crystal; theory; remark; result
PtSi (100)/Ge (111) stack; r2SCAN+rVV10; this method failed a lab check: work of separation; work of separation 2.17 J/m²
Bi(0001) on TiO2-ended BaTiO3(001) (cubic perovskite structure); r2SCAN+rVV10; this method failed a lab check: a work of adhesion's change between two substrates; "work of separation 0.460 J/m²; work of adhesion (at most twice the metal's surface energy) 0.461 J/m²; contact angle 61.1 degrees"